r2SCAN molecular dynamics run on SiC [P6_3mc, no. 186], primary knock-on silicon atom, single 20.6 eV recoil event, 4H structure, one of the nonequivalent lattice sites, 4-fold coordinated by C, 192-atom simulation cell, T = 0 K, initial velocity along [1 -0.01 -0.99 -0.23] at 4° to a nearest-neighbor direction, aimed 0.1 Å wide of the C atom 1.9 Å ahead finished: number of vacant C sites left = 1, number of vacant Si sites left = 0.00, number of atoms left out of place (interstitial, shifted or on another element's site) = 2, number of atoms that took a like atom's site = 0.00, final distance of the struck atom from its site = 0.2 Å